Compound  System  Method  Remark  Nuclear quadrupole coupling constant C_Q of ¹⁷O [MHz]  Quadrupolar asymmetry
a-InGaZnO4 (cooling rate 270 K/ps)  O atom (bonded to 3 In; 2.84 Å from the defect) at interstitial H (charge -1; as H on metal; nearest metals In at 1.8 Å, In at 1.9 Å, In at 2.6 Å, Zn at 3.2 Å and In at 3.6 Å)  DFT (r2SCAN)  such values missed their lab check; a learned potential made the glass; usually not the lowest form at this charge  4.33  0.28